With RPBE//rev-vdW-DF2, we obtain for the reaction Ru(EtCp)2* + H* → Ru(EtCp)* + EtCpH* on Ru(0001) precovered with 10.1 H per nm² (1.59 nm² cell, EtCpH: 1-ethylcyclopentadiene) (remark: the search may have missed a lower arrangement of the layer; the path may rise further; only an estimate, as no saddle converged) an activation barrier from the separately adsorbed reactants of 1.25 eV.
Calculations on the surface reaction CH2C(O)CHCHCH(ads) + O(ads) → CH2C(O)CHCCH(ads) + OH(ads) on Mo(110) with rev-vdW-DF2 (remark: this method missed its lab check) yield an activation barrier from the separately adsorbed reactants of 1.61 eV.
Calculations on H2O* + Cl* → HCl* + OH* over Rh(111) at an Cl precoverage of 6.0 per nm² (1.01 nm² cell) with r2SCAN+rVV10//rev-vdW-DF2 (remark: the same calculation in rev-vdW-DF2 missed its lab check on clean surfaces' barriers; the barrier may be too high, as the path starts above the reactants' lowest state; the slab's lower magnetic state isn't used) yield an activation barrier from the separately adsorbed reactants of 1.68 eV and a reverse activation barrier from the separately adsorbed products of 0.33 eV.
With rev-vdW-DF2, we obtain for the reaction Ir(Cp)* + O* → Ir(cyclo[CCHCHCHCH])* + OH* on Ir(111) (remark: this method missed its lab check) an activation barrier from the separately adsorbed reactants of 1.89 eV.